crystal & space group & system & theory & result \\
\hline
Ag₃Br₂Cl₂ & P1̄ & substitutional S impurity at the Br site, 1-in-10 replacement & r2SCAN & unit-cell parameter a 3.995 Å; lattice parameter b 6.570 Å; lattice constant c 6.736 Å; average distance from the dopant site to its 4 nearest neighbors 2.498 Å; change in cell volume per atom -1.040 % \\
L12-ordered CoPt₃ & - & substitutional Nb impurity at the Co site, 25% Nb doping & PBEsol & unit-cell parameter a 3.864 Å; average distance from the dopant site to its 12 nearest neighbors 2.742 Å; change in cell volume per atom 2.612 % \\
PbCO2Cl & C2/m & B substituting for C, 1 in 8 & HSE06 & unit-cell parameter a 6.046 Å; lattice parameter b 5.996 Å; lattice constant c 9.650 Å; average distance from the dopant site to its 2 nearest neighbors 1.294 Å; change in cell volume per atom 0.530 % \\
LiScTi₂O₆ & Pmc2₁ & - & r2SCAN & unit-cell parameter a 7.472 Å; lattice parameter b 5.089 Å; lattice constant c 5.362 Å; D_calc 3.968 g/cm³; average nearest-neighbor distance 1.909 Å; mean separation ⟨d⟩ between titanium and its 6 closest neighbors 1.976 Å \\
Ta₂Nb₃CN₄ & P6̄m2 & - & r2SCAN & unit-cell parameter a 2.967 Å; lattice constant c 14.36 Å \\
La₂Te₅ & P2₁/m & - & r2SCAN+D3(BJ) & unit-cell parameter a 4.459 Å; lattice parameter b 4.454 Å; lattice constant c 22.70 Å \\
Li2MnBr5 & Cm & Ge substituting for Mn, 1 in 4 & r2SCAN & unit-cell parameter a 10.45 Å; lattice parameter b 8.477 Å; lattice constant c 6.200 Å; average distance from the dopant site to its 5 nearest neighbors 2.426 Å; change in cell volume per atom 1.520 % \\
TaCo₃ & I4/mmm & - & PBEsol & unit-cell parameter a 3.600 Å; lattice constant c 7.263 Å \\
ordered Mg₀.₅Cd₀.₅Se & P4̄m2 & substitutional P impurity at the Se site, 1-in-16 replacement & r2SCAN & unit-cell parameter a 4.263 Å; lattice constant c 6.028 Å; average distance from the dopant site to its 4 nearest neighbors 2.517 Å; change in cell volume per atom -0.473 % \\
ordered AlP₀.₇₅As₀.₂₅ & P4̄m2 & substitutional Si impurity at the Al site (next to 4 P), 1-in-16 replacement & r2SCAN & unit-cell parameter a 3.917 Å; lattice constant c 10.91 Å; average distance from the dopant site to its 4 nearest neighbors 2.302 Å; change in cell volume per atom -0.883 % \\
La₆BiAs₃Te₂ & P1̄ & - & r2SCAN & unit-cell parameter a 4.478 Å; lattice parameter b 9.065 Å; lattice constant c 10.11 Å \\
wolframite-type scandium orthotantalate & - & substitutional Pd impurity at the Sc site, 1-in-4 replacement & r2SCAN & unit-cell parameter a 4.799 Å; lattice parameter b 5.728 Å; lattice constant c 5.110 Å; average distance from the dopant site to its 6 nearest neighbors 2.106 Å; change in cell volume per atom -0.210 % \\
ordered Hf₁.₅Ti₁.₅WSi₄ & Pm & substitutional In impurity at the Si site (site 8 of 8), 1-in-16 replacement & r2SCAN & unit-cell parameter a 6.547 Å; lattice parameter b 3.771 Å; lattice constant c 10.13 Å; average distance from the dopant site to its 9 nearest neighbors 2.760 Å; change in cell volume per atom 2.003 % \\
Mo2AlC & R3m & B substituting for C, 14.3% B & r2SCAN & unit-cell parameter a 3.018 Å; lattice constant c 20.20 Å; average distance from the dopant site to its 6 nearest neighbors 2.143 Å; change in cell volume per atom 0.564 % \\
HP3-silicon(IV) sulfide & - & substitutional Ir impurity at the Si site, 1-in-8 replacement & r2SCAN & unit-cell parameter a 5.602 Å; lattice constant c 8.618 Å; average distance from the dopant site to its 4 nearest neighbors 2.243 Å; change in cell volume per atom 1.201 % \\
AgBS₂ & R3c & - & r2SCAN & unit-cell parameter a 15.51 Å; lattice constant c 7.308 Å \\